1. Pt in place of one Al atom in the top plane of the Al-terminated Al3Ti(110) surface: RPBE on rescaled rev-vdW-DF2 geometries (remark: the same calculation in rev-vdW-DF2 missed its lab check on pure metals) Pt_Al defect formation energy with chemical potentials from solid Pt and solid Al -0.94 eV, ΔE_seg (this site minus the equivalent site at 5.4 Å depth) -0.10 eV